Calculated properties

r²SCAN run on As at the Σ5 (310)[001] symmetric tilt grain boundary in fcc Cu, substituting on the most compressed Cu site, one solute atom per 0.81 nm² (remark: this method missed its lab check) finished: E_seg relative to a substitutional site in bulk Cu (negative if bound) = -0.59 eV